First-principles data

When an O atom (bonded to 3 Ga; 3.55 Å from the defect) at interstitial H (charge -1; as a hydroxyl; nearest metals Ga at 2.4 Å, In at 2.7 Å, Ga at 2.8 Å, Ga at 3.1 Å and Ga at 3.2 Å) in amorphous In-Ga oxide (In:Ga = 1:2) is calculated with HSE06 on r2SCAN geometries (remark: such values missed their lab check; a learned potential made the glass; metals trap two of the electrons, and in HSE06 such forms are almost never as stable as charge +1; includes a lasting rearrangement of the glass), the ¹⁷O quadrupole coupling C_Q (eQV_zz/h) is 6.61 MHz.